AlN, Mg substitutional on Al adjacent to a B substitutional on Al, charge 0, spin 1/2, about Cs symmetry, nucleus: N with 4 Al at 1.88 to 1.89 Å, 2.9 Å from the atom with the most spin, mean of 2 alike by DD-PBE0 on HSE06 geometries => isotropic ¹⁴N hyperfine coupling a 3.61 MHz, axial ¹⁴N hyperfine coupling b (A∥ = a + 2b) 2.26 MHz, quadrupole coupling eQVzz/h of ¹⁴N -0.15 MHz, net spin on the atom (in its Voronoi cell) 0.038 electrons